Sc2Al [P63/mmc, no. 194], random distribution of Al on the Sc sublattice, 5.9 per 100 lattice sites, or 9% of the Sc sites; r2SCAN on PBEsol geometries; density of states at the Fermi level 0.88 states/(eV atom)
Pt(PF3)2 adsorbed on Si-terminated PtSi(011) (b < a < c) precovered with 10.1 Si nm⁻², 1.58 nm² cell; rev-vdW-DF2 (remark: this method missed its lab check on clean surfaces); formation energy (against Pt(s), HF(g), PH3(g) and H2(g)) -5.50 eV; change in adsorption energy from the clean surface (positive if weaker) -0.24 eV